{"compound": "PbSiSb2", "space_group": "R3m", "method": "r2SCAN+rVV10", "electronic DOS in a window of about ±0.2 eV centered on the Fermi energy [states/eV per atom]": 0.176, "average Fermi velocity [10⁵ m/s]": 4.275}
{"compound": "Pb5C4Ge", "space_group": "Imm2", "method": "PET-MAD-S 1.6 (machine-learned potential)", "G_VRH [GPa]": 40.25, "aggregate Young's modulus Y (VRH) [GPa]": 101.6, "Poisson's ratio νH in the Hill approximation": 0.262, "polycrystalline P-wave velocity [km s⁻¹]": 3.701, "transverse sound velocity vt of the polycrystalline aggregate [km s⁻¹]": 2.103, "Debye temperature from elastic wave velocities [K]": 251.9}